Crystal & Space group & Case & Method & Remark & Result \\
\hline
Ga₄Zn₇Ag & P3̄m1 & lithium atom occupying a silver lattice site, site fraction 1/4 & optB88-vdW & - & density of states within about 0.4 eV of the Fermi energy 0.273 states/eV per atom \\
In₄ScN₅ & Cm & (010) slab, 7.0 Å thick film & hybrid DFT (HSE06) & - & mean NN distance 2.072 Å; slab thickness d between the centres of the outermost atoms 5.390 Å; minimum atomic pair distance r_min 1.980 Å \\
Sn₃Pd₄ScBa₂ & P4̄m2 & neutral scandium antisite on the palladium site (site 3 of 3), 30-atom supercell, referenced to the pure elements & PET-OMat-S (machine-learned potential) & - & E_form 2.16 eV \\
KRb₂At₃ & P3̄m1 & (112̄0) slab, 10.4 Å thick film & hybrid DFT (HSE06) & - & mean NN distance 3.635 Å; slab thickness d between the centres of the outermost atoms 8.201 Å; minimum atomic pair distance r_min 3.528 Å \\
GaZnRhIr & F4̄3m & - & DFT (r2SCAN) & - & a-axis length 5.997 Å; volumetric mass density 13.25 g/cm^3; mean NN distance 2.597 Å; minimum atomic pair distance r_min 2.597 Å \\
SnGa₈ & I4/mmm & (110) slab, 12.3 Å thick film & DFT-PBEsol & - & work function φ 4.30 eV \\
Hf3C2 & R-3m & (11-20) surface, 9.8 Å film & hybrid DFT (HSE06) & - & density of states within about 0.2 eV of the Fermi energy 0.479 states/eV per atom \\
NiAs-type AlAs & P63/mmc & Nb substituting for Al, 1 in 36 & DFT (r2SCAN) & doubtful & density of states within about 0.4 eV of the Fermi energy 0.196 states/eV per atom \\
SrCuGe & P63/mmc & - & TASK & - & density of states within about 0.4 eV of the Fermi energy 0.595 states/eV per atom \\
HfP₂S₆ & Fdd2 & silicon atom occupying a phosphorus lattice site, site fraction 1/8 & r2SCAN+D3(BJ)-ATM & - & ΔE_sub 0.28 eV \\
NaAuPbSe2 & P2/c & - & SevenNet-l3i5 (machine-learned potential) & - & Hill shear modulus 7.25 GPa; Hill-averaged Young's modulus 19.03 GPa; polycrystalline Poisson's ratio ν (Hill average) 0.312; speed of sound (longitudinal, polycrystalline) 1.982 km/s; transverse wave speed cT in a polycrystalline solid 1.036 km/s; Debye temperature ΘD from the average sound velocity 112.6 K \\
Sc6Zr2O & C2/m & - & DFT-PBEsol & - & lowest zone-center optical phonon frequency (negative if imaginary) 63.04 cm-1 \\
Y2Pd5PtSi & Cm & - & AM05 & doubtful: it includes the strain energy of another functional's geometry & E_mix (ref. Y₂Pt₆Si and Y₂Pd₆Si, both R3̄m) -8.504 meV/atom \\
SbSe2 & C2/m & sheet, 2 layers & HSE06+D3 & - & calculated band gap 1.55 eV \\
epsilon-indium monoselenide & - & phosphorus atom occupying a selenium lattice site (site 1 of 2), site fraction 1/16 & PBEsol+D3 & doubtful: the moment doesn't fit the electron count, so bands are partly filled on this k-mesh & calculated energy gap between occupied and unoccupied states 0.000 eV \\
Zn₂Pd₆B & - & (111) thin film, approximately 9 Å thick, indexed in the ordered unit cell, with Ni on the outermost Pd sites & DFT (r2SCAN) & doubtful & density of states within about 0.2 eV of the Fermi energy 0.676 states/eV per atom \\
Zr₂Hf₃Se₁₀ & - & tin atom occupying a zirconium lattice site in a sheet, site fraction 1/4 & WC & - & ionisation energy 5.72 eV \\
LaYCu2S2Te2 & Pc & - & PET-MAD-S 1.6+D3(BJ) (machine-learned potential) & - & ΔHf -1.47 eV per atom \\
BiZnCu & Cmcm & freestanding sheet, 2L & r2SCAN+D3(BJ) & doubtful & work function φ 3.97 eV \\
Ba₈N₄BrClI₂ & P2/m & - & DFT-PBEsol & doubtful: it relaxed to a cell whose proportions differ from the given one's by over 8% & mean atomic volume 29.0 Å³/atom \\
Mg₂SrP₂ & P3̄m1 & (112̄0) slab, 12.8 Å thick film & hybrid DFT (HSE06) & - & ionisation energy 4.70 eV \\
BiCa₂AsO₆ & Cmc2₁ & - & DFT-PBEsol & - & Hill shear modulus 31.94 GPa; Hill-averaged Young's modulus 83.50 GPa; polycrystalline Poisson's ratio ν (Hill average) 0.307; speed of sound (longitudinal, polycrystalline) 4.677 km/s; transverse wave speed cT in a polycrystalline solid 2.466 km/s; Debye temperature ΘD from the average sound velocity 336.3 K \\
Al₃PtY₃Si₂ & P6̄2m & neutral yttrium vacancy, simulation box of 27 atoms & hybrid DFT (HSE06) & - & density of states within about 0.4 eV of the Fermi energy 0.263 states/eV per atom \\
Ti5Pd & P2/m & - & DFT-PBEsol & - & Debye temperature ΘD from the average sound velocity 325.9 K \\